Simulation summary

Formula  Symmetry  Functional  Conduction-band effective mass [m_0]
BaSrCrSnO6  F-43m, cubic  r2SCAN+U  2.80
Nb2FeNiSn2  I-42d  DFT (r2SCAN)  0.89
Y3SbO7  Cmcm  DFT (r2SCAN)  0.60
Cs2NaTlBr6  Fm-3m  r2SCAN+rVV10  0.32